Simulation summary

Within DFT-PBEsol, the (001) surface of PdNi2B in Cmcm (6.6 Å film) is found to have a WF of 4.33 eV.

The point defect V_Se^{0} (5-fold site) in K2Se5 in C2/m (28-atom cell) was studied in DSH, where its computed largest gap near E_F equals 1.893 eV and its computed energy separation between the highest filled and lowest empty states equals 1.893 eV.

Rh4Co in C2/m was studied in DFT (LDA), where its average DOS within approximately ±0.2 eV of the Fermi level equals 1.422 states/eV per atom, its spin polarisation in the vicinity of the Fermi level equals -1.84 % and its maximum local spin moment equals 1.520 Bohr magnetons.

Within r2SCAN+rVV10, the point defect Co_Ge in chalcopyrite ZnGeP2 (1 in 8) is found to have a substitution energy E_sub of 1.26 eV.

The (110) facet of CsBeCl3 in C2/m (7.0 Å film) was studied in HSE12, where its computed energy gap equals 6.74 eV.

The (11-20) facet of Sc2ZrO in P63/mmc (6.3 Å film) was studied in HISS, where its computed energy gap equals 0.00 eV.

The point defect V_Al^{0} (6-fold site) in Al2O3 in P63/mmc (40-atom cell) was studied in DFT (LDA), where its computed largest gap near E_F equals 4.086 eV and its computed energy separation between the highest filled and lowest empty states equals 0.000 eV. Measurements on undoped Al2O3 (phase not stated) find a band gap of 8.7 eV.

Within DFT-r2SCAN, the (110) facet of Ni3Ga2Al in P4/mmm (8.1 Å film) is found to have a surface energy σ of 1.37 J m-2.